Simulation summary

According to r2SCAN+rVV10, a Mg atom (in C5H5Mg; bonded to 5 C, and to 2 Cl of the surface) of reacted MgCp2 (turned into C10H10ClMg (with Cl from the slab, on Cl and Si)) on Cl-terminated Si0.5Ge0.5(100)-(2×1) (one Cl per dimer atom) (adsorbed at a surface density of 0.82 × 10¹⁴ per cm²) (remark: one random arrangement of the alloy; other products may be lower) has a shortest Mg–C bond of 2.34 Å, a distance from Mg to its farthest bonded C neighbor of 2.35 Å, a min. Mg-Cl bond length (to surface) of 2.29 Å, a longest Mg–Cl(surf) bond length of 2.58 Å and a z − z(top heavy atom of the adsorbate-free surface) of 1.8 Å.